Task: estimate the hybrid DFT (HSE06) result for Zr4AgAl3 (Pmmm).
Answer: density of electronic states g(E) within roughly 0.2 eV on either side of the Fermi level 0.665 states/eV per atom

Q: What does DFT (PBEsol) give for ordered Hg0.25Zn0.75Se0.25Te0.75 (Pmm2) (remark: without LO-TO splitting)?
A: The highest Γ-point phonon frequency is 196 cm-1.